First-principles data

crystal & system & method & remark & binding energy of occupied level 20 (counted from the highest, with levels of like energy grouped) [eV] & binding energy of occupied level 21 (counted from the highest, with levels of like energy grouped) [eV] & binding energy of occupied level 22 (counted from the highest, with levels of like energy grouped) [eV] & binding energy of occupied level 23 (counted from the highest, with levels of like energy grouped) [eV] & binding energy of occupied level 24 (counted from the highest, with levels of like energy grouped) [eV] & binding energy of occupied level 25 (counted from the highest, with levels of like energy grouped) [eV] \\
\hline
gaseous In(NEtMe)3 & name: tris(ethylmethylamido)indium & G0W0@ωB97X-D3(BJ)//ωB97X-D3(BJ) & not checked against measurements & 21.1 & 23.4 & 23.8 & 24.0 & 24.0 & 27.0 \\